Calculated properties

[r2SCAN+rVV10] SiH3(NMe2) adsorbed on bare Au(111), coverage 0.86 per nm², intact (remark: the real surface's reconstruction is left out): shortest N-Au bond length between adsorbate and surface = 2.53 Å, largest Si-N bond length change upon adsorption = 0.047 Å, largest C-N bond length change upon adsorption = 0.020 Å